Simulation summary

Compound & Space group & Functional & Volume [Å³/atom] \\
\hline
TlLu$_3$V$_4$O$_{16}$ & P$\bar{4}$m2, #115 & r²SCAN & 12.9 \\
ordered In$_{0.5}$Al$_{0.5}$As & P$\bar{4}$m2, #115 & r²SCAN & 25.6 \\
Ni7MnO8 & Fm-3m & r2SCAN+U & 9.4 \\
CaBi2MgCdI2Br10 & C2 & r²SCAN & 35.4 \\